DFT results

crystal  space group  case  method  remark  result
AuIn2  Fm-3m  Y substituting for Au, 1 in 8  DFT-PBEsol  -  substitutional energy 1.40 eV
(110)-oriented GaCoMnNb surface  F-43m  6.2 Å film  HISS  -  DOS near EF (about ±0.2 eV) 0.323 states/eV per atom; spin polarization near the Fermi level 50.72 %; largest atomic spin magnetic moment 4.192 μB
WB  C2/c  Cd incorporated on the W sublattice, 1 in 14  GAM  -  DOS near EF (about ±0.4 eV) 0.371 states/eV per atom
YB6  Pm-3m  (110) surface, 14.4 Å film  DFT (LDA)  doubtful: it includes the strain energy of another functional's geometry  surface energy per unit area 3.18 J/m²
MoTi7CN3  Cm  neutral Ti vacancy (site 6 of 7), 36-atom cell  BEEF-vdW  -  DOS near EF (about ±0.4 eV) 0.621 states/eV per atom
Ag2Cu7  C2/m  neutral Cu vacancy (next to 3 Ag and 9 Cu), 27-atom cell, Ag-rich  DFT-PBEsol  -  E_form 1.22 eV
GeSb2S4  R3m  -  PBEsol0  -  calculated largest spacing between adjacent energy levels near the Fermi level 0.737 eV; calculated electronic gap between occupied and empty levels 0.737 eV
LuCo3B2  P6/mmm  neutral H interstitial, 36-atom cell, from the pure elements  r2SCAN+rVV10  -  E_form 0.08 eV
PdNi3Co12  P-6m2  -  PET-OMat-S (machine-learned potential)  -  G_Hill 90.48 GPa; Hill-averaged Young's modulus 230.5 GPa; single-crystal elastic constant C11 304.4 GPa; single-crystal elastic constant C12 117.6 GPa; single-crystal elastic constant C13 86.75 GPa; single-crystal elastic constant C33 336.3 GPa
Cs2BaI4  C2/m  (100) surface, 13.4 Å film  DFT-r2SCAN  -  avg. NN distance rNN 3.567 Å; slab thickness d between the centres of the outermost atoms 11.83 Å; minimum interatomic distance 3.416 Å
Ba2ScBiO6  R-3  neutral Li interstitial, 30-atom cell, from the pure elements  DFT-HSE06  doubtful: it includes the strain energy of another functional's geometry  E_form 0.42 eV
(110)-oriented Ni5Co surface  P4/mmm  6.9 Å film  DFT-HSE06  doubtful: the run may have ended in a false, metastable or unconverged electronic or spin state  magnetic moment 1.03 Bohr magnetons per atom
ZnAg4Ca5  -  (101) thin film, about 7 Å thick ({510} on the underlying cubic axes), with Li for the outermost Ag  DFT-PBEsol  -  avg. NN distance rNN 2.985 Å; separation of the outermost nuclei along the surface normal 7.641 Å; substituent–host NN distance in the slab 3.455 Å
MgB2C2  Pnnm  -  MS1  -  calculated largest spacing between adjacent energy levels near the Fermi level 1.831 eV; calculated electronic gap between occupied and empty levels 1.831 eV
SnPd6Te2  I4mm  -  DFT-PBEsol  -  DOS near EF (about ±0.2 eV) 0.395 states/eV per atom
Ag3Mg4  R-3  neutral antisite Ag on the Mg sublattice (next to 6 Ag and 2 Mg), 28-atom cell, Ag-rich  DFT-HSE06  doubtful: it includes the strain energy of another functional's geometry  E_form -0.28 eV
AlCr  Fd-3m  neutral antisite Cr on the Al sublattice, 32-atom cell  mBJ  doubtful  M_tot per cell 3 μB; largest atomic spin magnetic moment 2.199 μB
A15 AuNb3  -  Li incorporated on the Nb sublattice, 1 in 24  DFT-PBEsol  -  substitutional energy 0.58 eV
(100)-oriented InScY2N4 surface  Pmm2  11.9 Å film  DFT-HSE06  -  avg. NN distance rNN 2.274 Å; slab thickness d between the centres of the outermost atoms 9.609 Å; minimum interatomic distance 2.155 Å
Al3Cu2Ag3  P3m1  neutral antisite Al on the Cu sublattice (next to 3 Al and 9 Cu), 32-atom cell, from the pure elements  DFT-r2SCAN  -  E_form -0.22 eV
(10-10)-oriented Bi2BaLi4 surface  R-3m  5.6 Å film  DFT-PBEsol  doubtful: the cells may differ in a second way, such as a distortion that only some of them made, so their differences needn't come from the stated change  surface energy per unit area 0.59 J/m²
AlCoCl6  -  Rh incorporated on the Co sublattice in a sheet, 1 in 4  SCAN+rVV10  doubtful: it includes the strain energy of another functional's geometry  substitutional energy 0.20 eV
CoSb2O3Br2  P-1  two-dimensional structure, 2 layers  LDA+U  not the ground state  calculated band gap Eg 2.00 eV
LaLi4Sb3O8  I4mm  -  DFT-PBEsol  doubtful: the gap is so narrow that the bands may be inverted  me* 0.13 m_e